Calculated properties

Formula	Case	Functional	Remark	Emission width at 300 K (electron capture at charge 0) [eV]
topaz-type Al2GeO4F2	Mg(Al) defect	r2SCAN with HSE06 band edges	further charges may be stable	0.79